Computed values

TiAl3-type NbGa3 ((001) biaxial strain, ε = +0.75%) was studied in DFT-LDA, where its density of states within about 0.2 eV of the Fermi level equals 0.157 states/eV per atom, its mean Fermi velocity equals 3.503 10⁵ m/s, its energy relative to the unstrained cell equals 1.898 meV/atom and its mean in-plane stress, positive in tension equals 2.655 GPa.
Ti2CN [P4/mmm] (using the Zr2CN cell parameters) was studied in LDA (VWN), where its density of states within about 0.2 eV of the Fermi level equals 0.432 states/eV per atom and its mean Fermi velocity equals 4.718 10⁵ m/s.
Within DFT (PBE), perovskite Ti3AlC ((001) biaxial strain, ε = -1.5%) is found to have a density of states within about 0.2 eV of the Fermi level of 0.601 states/eV per atom.
W2IrPt [Pmm2] was studied in revPBE, where its density of states within about 0.2 eV of the Fermi level equals 0.473 states/eV per atom and its mean Fermi velocity equals 5.545 10⁵ m/s.
TiNbCu2 [P-6m2] was studied in r2SCAN meta-GGA, where its density of states within about 0.2 eV of the Fermi level equals 0.982 states/eV per atom, its Drude plasma energy (mean over directions) equals 4.478 eV, its Drude plasma energy (in the basal plane) equals 4.621 eV, its Drude plasma energy (along c) equals 4.178 eV, its resistivity times mean free path, ρλ (mean over directions) equals 9.687 10⁻¹⁶ Ω m² and its resistivity times mean free path, ρλ (in the basal plane) equals 8.725 10⁻¹⁶ Ω m².
hexagonal tungsten carbide [P-6m2] was studied in DFT-LDA, where its density of states within about 0.2 eV of the Fermi level equals 0.149 states/eV per atom.
Nb3Ir [Pm-3n] was studied in WC, where its density of states within about 0.2 eV of the Fermi level equals 0.679 states/eV per atom.
AgZnN [F-43m] was studied in WC, where its density of states within about 0.2 eV of the Fermi level equals 0.233 states/eV per atom and its mean Fermi velocity equals 3.043 10⁵ m/s.
Within DFT-LDA, gamma-titanium aluminide (+1% axial strain in the [110] direction) is found to have a density of states within about 0.2 eV of the Fermi level of 0.889 states/eV per atom, a mean Fermi velocity of 3.772 10⁵ m/s, a Drude plasma energy (mean over directions) of 4.988 eV, a resistivity times mean free path, ρλ (mean over directions) of 8.519 10⁻¹⁶ Ω m², an energy relative to the unstrained cell of 0.551 meV/atom and a uniaxial stress, positive in tension of 1.135 GPa.
Within r2SCAN meta-GGA, alpha-tantalum hemicarbide [P-3m1] (+2% axial strain in the [0001] direction) is found to have a density of states within about 0.2 eV of the Fermi level of 0.225 states/eV per atom, an energy relative to the unstrained cell of 7.789 meV/atom and a uniaxial stress, positive in tension of 8.851 GPa.
Within DFT (PBE), TiRuAl [I4mm] is found to have a density of states within about 0.2 eV of the Fermi level of 0.856 states/eV per atom, a mean Fermi velocity of 1.940 10⁵ m/s, a spin polarisation near the Fermi level of 1.17 % and a largest spin moment on one atom of 0.494 μB.
WRe [Pm-3m] was studied in optB88-vdW, where its density of states within about 0.2 eV of the Fermi level equals 0.892 states/eV per atom, its Drude plasma energy (mean over directions) equals 8.774 eV and its resistivity times mean free path, ρλ (mean over directions) equals 4.761 10⁻¹⁶ Ω m².